Computed values

barium titanium hydride (BaTiH₄) (No. 166), (11-20) facet, 5.2 Å film
functional: DFT-PBEsol
density of states N(E) averaged over approximately EF ± 0.2 eV: 0.472 states/eV per atom

YHf4Ru5 (P4/mmm), (110) surface, 9.1 Å film
functional: r²SCAN+SOC
density of states N(E) averaged over approximately EF ± 0.2 eV: 0.707 states/eV per atom

Sc-Hf-Au compound ScHfAu₄ (No. 12), (010) facet, 8.8 Å film
functional: optB88-vdW
density of states N(E) averaged over approximately EF ± 0.2 eV: 0.560 states/eV per atom

Ca-Au-Zn compound CaAu₃Zn₃ (No. 176), (11-20) facet, 8.3 Å film
functional: HSEsol
remark: doubtful
density of states N(E) averaged over approximately EF ± 0.2 eV: 0.271 states/eV per atom